Simulation summary

When Mn$_2$BiSrO$_6$ in I4mm is calculated with r²SCAN+rVV10, the mass density is 7.27 g/cm3, the decomposition energy (negative if stable) is 11 meV per atom, the cohesive energy of the solid is 5.08 eV atom⁻¹ and the electronic density of states at the Fermi level N(E$_F$) is 0.10 per eV per atom.